r2SCAN gives AuCoZr4 (space group P4/mcc, #124) a total DOS at the Fermi energy calculated with SOC of 1.02 per eV per atom.

r2SCAN gives Ta12V (space group R-3m) a total DOS at the Fermi energy calculated with SOC of 0.75 per eV per atom and a spin-orbit-corrected cohesive energy E_coh of 7.22 eV per atom.

r2SCAN predicts that InHf3P (space group Cmcm, #63) has a total DOS at the Fermi energy calculated with SOC of 0.64 per eV per atom.

r2SCAN+rVV10 predicts that LaGeBi (space group Cmcm, #63) has a total DOS at the Fermi energy calculated with SOC of 0.31 per eV per atom.

r2SCAN gives Mg2CuAu8 (space group Immm) a total DOS at the Fermi energy calculated with SOC of 0.29 per eV per atom.

r2SCAN predicts that Ta2NbRh3 (space group P4/mmm) has a total DOS at the Fermi energy calculated with SOC of 0.73 per eV per atom and a spin-orbit-corrected cohesive energy E_coh of 6.68 eV per atom.

r2SCAN predicts that Al4AgPt3Ca2 (space group P-4m2, #115) has a total DOS at the Fermi energy calculated with SOC of 0.52 per eV per atom.

r2SCAN+rVV10 predicts that SnLa2O (space group P4/nmm, #129) has a total DOS at the Fermi energy calculated with SOC of 0.27 per eV per atom.

r2SCAN+rVV10 predicts that PtLa7Cl12 (space group R-3, #148) has a total DOS at the Fermi energy calculated with SOC of 0.29 per eV per atom and a spin-orbit-corrected cohesive energy E_coh of 4.87 eV per atom.

r2SCAN predicts that AlAu8Mn2 (space group C2/m, #12) has a total DOS at the Fermi energy calculated with SOC of 0.28 per eV per atom.

r2SCAN gives Sn2Au3Sr (space group C2/m, #12) a total DOS at the Fermi energy calculated with SOC of 0.30 per eV per atom.

r2SCAN predicts that Ir3NbMg2 (space group Cmmm, #65) has a total DOS at the Fermi energy calculated with SOC of 0.20 per eV per atom and a spin-orbit-corrected cohesive energy E_coh of 5.39 eV per atom.

r2SCAN predicts that Ga2Au2AgBa (space group P-3m1, #164) has a total DOS at the Fermi energy calculated with SOC of 0.40 per eV per atom.

r2SCAN predicts that CaZrPt2As2 (space group P63/mmc) has a total DOS at the Fermi energy calculated with SOC of 0.40 per eV per atom.

r2SCAN gives SnY3N (space group Pm-3m, #221) a total DOS at the Fermi energy calculated with SOC of 0.54 per eV per atom.

r2SCAN gives Y3Sc3IrSi2 (space group P-62m) a total DOS at the Fermi energy calculated with SOC of 0.67 per eV per atom and a spin-orbit-corrected cohesive energy E_coh of 5.22 eV per atom.

r2SCAN predicts that TaPd3Au4 (space group C2/m) has a total DOS at the Fermi energy calculated with SOC of 0.47 per eV per atom.

r2SCAN predicts that HfTiCu4Al2 (space group P4/mmm) has a total DOS at the Fermi energy calculated with SOC of 0.34 per eV per atom and a spin-orbit-corrected cohesive energy E_coh of 4.52 eV per atom.

r2SCAN predicts that Au6CuCa2 (space group P-3m1, #164) has a total DOS at the Fermi energy calculated with SOC of 0.43 per eV per atom.

r2SCAN predicts that AuRu4Sc5 (space group P4/mmm, #123) has a total DOS at the Fermi energy calculated with SOC of 0.50 per eV per atom.

r2SCAN predicts that NiWZr2 (space group P4/mmm, #123) has a total DOS at the Fermi energy calculated with SOC of 0.81 per eV per atom and a spin-orbit-corrected cohesive energy E_coh of 5.90 eV per atom.

r2SCAN predicts that BiGa4Au3Ca2 (space group P-4m2, #115) has a total DOS at the Fermi energy calculated with SOC of 0.31 per eV per atom.

r2SCAN predicts that TaRu3Al2 (space group P4/mmm) has a total DOS at the Fermi energy calculated with SOC of 0.32 per eV per atom and a spin-orbit-corrected cohesive energy E_coh of 6.25 eV per atom.

r2SCAN gives Ga2Pd6Sb (space group P-62m, #189) a total DOS at the Fermi energy calculated with SOC of 0.35 per eV per atom.

r2SCAN predicts that ordered Hf0.5Zr0.125Ti0.375 (space group Pmm2, #25) has a total DOS at the Fermi energy calculated with SOC of 0.96 per eV per atom and a spin-orbit-corrected cohesive energy E_coh of 5.42 eV per atom.

r2SCAN+rVV10 gives MgLaSb2 (space group P4/nmm, #129) a total DOS at the Fermi energy calculated with SOC of 0.36 per eV per atom.

r2SCAN gives GaAu2Mg3 (space group P4/mmm, #123) a total DOS at the Fermi energy calculated with SOC of 0.26 per eV per atom.

r2SCAN predicts that IrRh4Y5 (space group P4/mmm, #123) has a total DOS at the Fermi energy calculated with SOC of 0.40 per eV per atom and a spin-orbit-corrected cohesive energy E_coh of 5.65 eV per atom.

r2SCAN predicts that Ru5W2VB2 (space group P4/mbm, #127) has a total DOS at the Fermi energy calculated with SOC of 0.38 per eV per atom and a spin-orbit-corrected cohesive energy E_coh of 6.53 eV per atom.

r2SCAN predicts that SrMg2Ir2 (space group I4/mmm) has a total DOS at the Fermi energy calculated with SOC of 0.25 per eV per atom.

r2SCAN+rVV10 gives Ca2Zn2I (space group P63/mmc) a total DOS at the Fermi energy calculated with SOC of 0.45 per eV per atom.

r2SCAN gives W4Nb4Ta3 (space group C2/m, #12) a total DOS at the Fermi energy calculated with SOC of 0.91 per eV per atom and a spin-orbit-corrected cohesive energy E_coh of 7.16 eV per atom.